amorphous InGaZnO4 with a surface OH density of 6.9 nm⁻², band of the rock of SiH2 bonded to N and O (one mode per cell) at the reacting site before the step O-SiH2(NEt2)* + H2O → O-SiH2(OH)* + HNEt2 (earlier: SiH2(NEt2)2 binds at O-H and loses NEt2 as HNEt2), cell covering 1.2 square nanometres
functional: r2SCAN+rVV10
remark: such values missed their lab check in r2SCAN+rVV10; one small patch, and a learned potential made the glass
harmonic frequency: 709 1/cm

cubic carbon (Fd-3m), C–Sn defect pair (C_{i}–Sn_{C}), charge +1, Cs symmetry, further mode above the host's phonon bands: the highest of 4 calculated, largest on a C with 4 C as neighbours
functional: r2SCAN
remark: the defect has a further local mode, which wasn't calculated
harmonic vibrational frequency: 2246 1/cm

wurtzite aluminium nitride (P63mc), N–N defect pair (N_{i}–N_{i}), charge +2, Cs symmetry, local vibrational mode: the 2nd highest of 4, shared by the defect's N and N
functional: PBEsol at r2SCAN's lattice
harmonic vibrational frequency: 1338 1/cm

α-cristobalite SiO2(101) with a single-silanol density of 4.9 nm⁻², band of the O-H stretch of OH bonded to Si (one mode per cell) at the reacting site before the step O-SiMe3* + ZnEt2 → O-ZnEt* + SiMe3Et (earlier: SiMe3(NMe2) binds at O-H and loses NMe2 as HNMe2), cell covering 1.6 square nanometres
functional: PBEsol
remark: such values missed their lab check in r2SCAN+rVV10
harmonic frequency: 3651 1/cm

β-Si3N4(0001) surface terminated with 6.0 OH and 6.0 NH per nm², band of the bend of NH bonded to two Si (mixed with the torsion of OH bonded to Si; the lower in wavenumber of 2 such; 2 modes per cell) at the reacting site before the step O-H* + HfCl4 → O-HfCl3* + HCl, cell covering 1.5 square nanometres
functional: rev-vdW-DF2
remark: such values missed their lab check in r2SCAN+rVV10
harmonic vibrational frequency (intensity-weighted average): 819 1/cm

pristine Mo(110), band of the antisymmetric deformation of CH3 bonded to three Mo (the higher in wavenumber of 2 such; one mode per cell) at the reacting site after the step NMe2* → NMe* + CH3* (earlier: NMe2 is adsorbed alone), cell covering 1.1 square nanometres
functional: r2SCAN+rVV10
remark: such values missed their lab check in r2SCAN+rVV10; the product may have lower forms
harmonic frequency: 1334 1/cm
harmonic frequency ω of the deuterated analog (D for H): 966 1/cm

bare Rh(111), band of the up-and-down vibration of H bonded to three Rh (one mode per cell) at the reacting site before the step Et* + H* → C2H6 (earlier: C2H6 dissociates at a bond to H), 1.0 nm² cell
functional: r2SCAN+rVV10
remark: such values missed their lab check in r2SCAN+rVV10
harmonic frequency: 1139 1/cm
harmonic frequency ω of the deuterated analog (D for H): 807 1/cm

hexagonal boron nitride, vacancy–C defect pair (VB–CB), at the measured lattice, charge 0, Cs symmetry, local vibrational mode: the only one, mainly a stretch of N-C
functional: HSE06
remark: may lie within the host's longitudinal optical band
harmonic vibrational frequency: 1599 1/cm

β-gallium sesquioxide (C2/m), C–Be defect pair (CO–BeGa), charge +1, at a 4-fold site of Ga, 4-fold site of Ga and a 3-fold site of O, C1 symmetry, local vibrational mode: the highest of 3, mainly a stretch of O-C
functional: HSE06 at r2SCAN's lattice
remark: its lab check passed, but had no case like this
harmonic vibrational frequency: 1497 1/cm

zinc-blende gallium monophosphide, H–S defect pair (H_{i}–S_{P}), charge 0, C3v symmetry, further mode above the host's phonon bands: the highest of 2, largest on a P with 4 Ga and 1 H as neighbours
functional: r2SCAN
harmonic vibrational frequency: 413 1/cm

Ru(0001) with hcp-site O at one-quarter-monolayer coverage in a (2×2) arrangement, band of the antisymmetric Hf-N stretch of N bonded to two C and Hf (mixed with the skeletal bend at N bonded to two C and Hf; rock of CH3 bonded to N; one mode per cell) at the reacting site after the step Hf(NMe2)4 → Hf(NMe2)3* + NMe2*, cell covering 1.0 square nanometres
functional: r2SCAN+rVV10
remark: such values missed their lab check in r2SCAN+rVV10; the product may have lower forms
harmonic frequency: 529 1/cm
harmonic frequency ω of the deuterated analog (D for H): 456 1/cm

2H-tungsten(IV) selenide (P63/mmc), H–vacancy defect pair (H_{i}–V_{W}), 2H polytype, at the measured lattice, charge -2, Cs but nearly C2v symmetry, local vibrational mode: the 3rd highest of 3, a bend or wag of H across its bonds to W and W
functional: PBEsol
harmonic vibrational frequency: 756 1/cm

4H-carborundum (P63mc), vanadium substituting for Si adjacent to Mg substituting for Si, 4H polytype, charge +1, Cs symmetry, local vibrational mode: the highest of 4, mostly of atoms other than the defect's Mg, in a phonon gap
functional: RPBE at r2SCAN's lattice
remark: its lab check passed, but had no case like this
harmonic vibrational frequency: 660 1/cm

bare Ir(111), gain peak (mostly the C-H stretch of CH bonded to two C and Ir; the lower in wavenumber of 2 such) in the infrared difference spectrum (after less before, reacting groups only, field normal to the surface, 20 cm-1 line width) of the step RuCp2 → Ru(C5H5)* + C5H5*, 1.0 nm² cell
functional: r2SCAN+rVV10
remark: such values missed their lab check in r2SCAN+rVV10; the product may have lower forms
harmonic frequency: 3096 1/cm

GaN(10-10) with NH2 and H coadsorbed one per site on all first-layer Ga and N atoms respectively, band of the bend of NH bonded to Ga and Si (the higher in wavenumber of 2 such; one mode per cell) at the reacting site after the step N-H* + SiMe3(NMe2) → N-SiMe3* + HNMe2, cell covering 1.0 square nanometres
functional: PBEsol
remark: another conformer than in r2SCAN+rVV10; the product may have lower forms
harmonic frequency: 1163 1/cm

otherwise H-passivated (110) surface of Si, band of the bend of SiH bonded to Ge and two Si (2 modes per cell) beside the reacting site before the step AsH3(g) → AsH2* + H* (at two bonded surface atoms (bare Ge and bare Ge)), cell covering 1.3 square nanometres
functional: r2SCAN+rVV10
harmonic vibrational frequency (intensity-weighted average): 614 1/cm
harmonic frequency ω of the deuterated analog (D for H): 454 1/cm

pristine Ge(001)(2×1), band of the symmetric Ge-H stretch of GeH3 bonded to Ge (one mode per cell) at the reacting site after the step GeH4(g) → GeH3* + H* (at the two atoms of one dimer (bare Ge and bare Ge)), cell covering 2.6 square nanometres
functional: rev-vdW-DF2
remark: the product may have lower forms
harmonic frequency: 2024 1/cm

HfSiO4 (I41/amd), Al on Si's site next to Ti on Hf's site, charge -1, Cs symmetry, local vibrational mode: the highest of 2, in a phonon gap
functional: RPBE at r2SCAN's lattice
remark: its lab check passed, but had no case like this
harmonic vibrational frequency: 831 1/cm

hydroxylated (-111) face of monoclinic-phase HfO2 with singly coordinated OH at 2.3 nm⁻² and bridging OH at 2.3 nm⁻², band of the Hf-O stretch of OH bonded to Hf and Zr (one mode per cell) at the reacting site after the step O-H* + ZrCl4 → O-ZrCl3* + HCl, cell covering 1.3 square nanometres
functional: r2SCAN+rVV10
remark: such values missed their lab check in r2SCAN+rVV10; the product may have lower forms; less sure, as it couples to atoms that were held
harmonic frequency: 438 1/cm
harmonic frequency ω of the deuterated analog (D for H): 426 1/cm

bare W(110), band of the in-plane vibration of H bonded to three W (mixed with the up-and-down vibration of H bonded to three W; the higher in wavenumber of 2 such; one mode per cell) at the reacting site after the step aniline → NHPh* + H* (aniline dissociates at a bond to H), 1.1 nm² cell
functional: rev-vdW-DF2
remark: such values missed their lab check in r2SCAN+rVV10; the product may have lower forms
harmonic frequency: 861 1/cm

cubic indium monophosphide (F-43m), Si–O defect pair (SiIn–OP), charge +2, Cs symmetry, further mode above the host's phonon bands: the 2nd highest of 2 calculated, largest on a P with 4 In as neighbours
functional: r2SCAN
remark: the defect has a further local mode, which wasn't calculated
harmonic vibrational frequency: 353 1/cm

bare Au(111), band of the umbrella of CH3 bonded to N (one mode per cell) at the reacting site after the step SiMe3(NMe2) → SiMe3* + NMe2*, 1.2 nm² cell
functional: r2SCAN+rVV10
remark: such values missed their lab check in r2SCAN+rVV10; the real surface's full reconstruction is left out; the product may have lower forms
harmonic frequency: 1404 1/cm
harmonic frequency ω of the deuterated analog (D for H): 1027 1/cm

hydroxyl-covered α-Al2O3(1-102) with terminal OH at 4.1/nm² and bridge-bonded OH at 4.1/nm², loss peak (mostly the O-H stretch of OH bonded to Al) in the infrared difference spectrum (after less before, reacting groups only, field normal to the surface, 20 cm-1 line width) of the step O-H* + SiMe3(NMe2) → O-SiMe3* + HNMe2, cell covering 1.2 square nanometres
functional: r2SCAN+rVV10
remark: such values missed their lab check in r2SCAN+rVV10; the product may have lower forms
harmonic frequency: 3855 1/cm

zinc-blende SiGe, O–P defect pair (O_{i}–P_{Ge}), an ordered alloy, charge -1, C2v symmetry, local vibrational mode: the 3rd highest of 8
functional: HSE06 at r2SCAN's lattice
harmonic vibrational frequency (64-site supercell, single k-point): 474 1/cm

monoclinic ZrO2 (P21/c), Al on Zr's site next to N on O's site, charge +3, at a 3-fold site of O, C1 symmetry, local vibrational mode: the highest of 2, mainly a stretch of O-N
functional: HSE06 at r2SCAN's lattice
remark: its lab check passed, but had no case like this
harmonic vibrational frequency (72-site supercell, single k-point): 1334 1/cm

C-type yttrium sesquioxide, Al substituting for Y (AlY), charge -1, C1 but nearly C2 symmetry, local vibrational mode: the only one found about its light atoms, mostly of atoms other than the defect's Al
functional: r2SCAN
remark: its lab check passed, but had no case like this; may lie within the host's longitudinal optical band
harmonic vibrational frequency: 636 1/cm

bare rutile SnO2(110), band of the Sn-O stretch of O bonded to Mo and two Sn (3 modes per cell) at the reacting site after the step MoO2Cl2 → MoO2Cl* + Cl*, 1.3 nm² cell
functional: rev-vdW-DF2
remark: such values missed their lab check in r2SCAN+rVV10; the product may have lower forms; less sure, as it couples to atoms that were held
harmonic vibrational frequency (intensity-weighted average): 467 1/cm